Formula	Symmetry	Theory	Remark	Average distance from the Mn site to its 14 nearest neighbors [angstrom]
Mn4CuAgGa2	Pm	r2SCAN	doubtful: the run may have ended in a false, metastable or unconverged electronic or spin state	2.656